DFT results

[DFT-r2SCAN] LaMgCuP2 (P3m1, no. 156): rate of change of the band gap with pressure = -11.0 meV/GPa, calculated dE_g/d ln V = 0.88 eV, calculated derivative of the smallest direct gap with respect to ln V = 1.10 eV, incompressibility K = 80.3 GPa
[r²SCAN+U] MgTi2O4 (I41/a): rate of change of the band gap with pressure = -22.2 meV/GPa, calculated dE_g/d ln V = 3.61 eV, calculated derivative of the smallest direct gap with respect to ln V = 3.67 eV, log-log slope of magnetic moment versus volume = 0.35, incompressibility K = 163 GPa
[DFT-r2SCAN] CaCuScSeS2 (Cmcm, no. 63): rate of change of the band gap with pressure = 4.8 meV/GPa, calculated dE_g/d ln V = -0.28 eV, calculated derivative of the smallest direct gap with respect to ln V = -0.80 eV, incompressibility K = 57.9 GPa
[r²SCAN+rVV10] C24H18Cl4N2O8 (P-1, no. 2): rate of change of the band gap with pressure = 50.4 meV/GPa, calculated dE_g/d ln V = -0.80 eV, calculated derivative of the smallest direct gap with respect to ln V = -0.99 eV, incompressibility K = 15.9 GPa
[r²SCAN+rVV10] C19H16N2O4 (P1, no. 1): rate of change of the band gap with pressure = -110 meV/GPa, calculated dE_g/d ln V = 1.45 eV, calculated derivative of the smallest direct gap with respect to ln V = 0.21 eV, incompressibility K = 13.3 GPa
[DFT-r2SCAN] KErP2S7 (P21/c) (remark: 4f levels left out): rate of change of the band gap with pressure = -16.9 meV/GPa, calculated dE_g/d ln V = 0.39 eV, calculated derivative of the smallest direct gap with respect to ln V = 0.45 eV, incompressibility K = 23.0 GPa
[DFT-r2SCAN] Cu2HfS3 (P2_1/m, no. 11): rate of change of the band gap with pressure = -42.7 meV/GPa, calculated dE_g/d ln V = 2.47 eV, calculated derivative of the smallest direct gap with respect to ln V = 1.01 eV, incompressibility K = 58.0 GPa
[DFT-r2SCAN] Ba2BiRuO6 (Fm-3m): rate of change of the band gap with pressure = -43.0 meV/GPa, calculated dE_g/d ln V = 5.98 eV, calculated derivative of the smallest direct gap with respect to ln V = 5.53 eV, log-log slope of magnetic moment versus volume = 0.10, incompressibility K = 139 GPa
[DFT-r2SCAN] Y3O4Cl (Cmcm, no. 63): rate of change of the band gap with pressure = 21.8 meV/GPa, calculated dE_g/d ln V = -2.42 eV, calculated derivative of the smallest direct gap with respect to ln V = -2.42 eV, incompressibility K = 111 GPa
[DFT-r2SCAN] GeSi2O6 (C2/c, no. 15): rate of change of the band gap with pressure = 2.9 meV/GPa, calculated dE_g/d ln V = -0.06 eV, incompressibility K = 22.1 GPa
[r²SCAN+U] CaV2O5 (Cmcm, no. 63): rate of change of the band gap with pressure = -10.6 meV/GPa, calculated dE_g/d ln V = 0.94 eV, calculated derivative of the smallest direct gap with respect to ln V = 0.87 eV, log-log slope of magnetic moment versus volume = 0.26, incompressibility K = 88.9 GPa
[r²SCAN+rVV10] Ta6O13(TeO3)2 (P6_3/m, no. 176): rate of change of the band gap with pressure = -8.6 meV/GPa, calculated dE_g/d ln V = 0.94 eV, calculated derivative of the smallest direct gap with respect to ln V = 2.11 eV, incompressibility K = 109 GPa